DFT results

hydroxylated m-HfO$_2$(-111) (terminal OH: 2.3 nm⁻², bridging OH: 2.3 nm⁻²) with 3.1 nm⁻² F replacing OH, recoil ejection of HfF from the surface, single-trajectory MD, 22.6 eV recoil of the whole HfF group along the outward surface normal, 5 Hf-O and 1 Hf-F bonds to the surface, Hf 1.85 Å below the highest atom, 1.31 nm² cell, 0 K, departing fragment including ligands taken along by the kicked atoms and excluding any that broke off by r2SCAN molecular dynamics (remark: may be off, as the trajectory didn't conserve energy well) -> Δz of the departing fragment at 11.8 fs 0.55 Å, Δz of the departing fragment at 22.3 fs 1.01 Å, Δz of the departing fragment at 35.8 fs 1.55 Å, Δz of the departing fragment at 49.3 fs 2.03 Å, Δz of the departing fragment at 65.8 fs 2.53 Å, Δz of the departing fragment at 86.8 fs 3.03 Å
β-Si$_3$N$_4$(0001) (clean, reconstructed surface), recoil ejection of Si from the surface, kick along the outward normal to the Si atom, which has 3 Si-N bonds to the surface and lies 0.66 Å below the highest atom, 1.50 nm² cell at 0 K, one trajectory after a recoil of 17.81 eV, the departing fragment being the kicked atoms with any ligands that hung on them, less any that have broken away by r2SCAN molecular dynamics -> Δz of the departing fragment at 44.06 fs 3.52 Å, Δz of the departing fragment at 58.09 fs 4.02 Å, Δz of the departing fragment at 76.22 fs 4.58 Å, Δz of the departing fragment at 87.84 fs 5.04 Å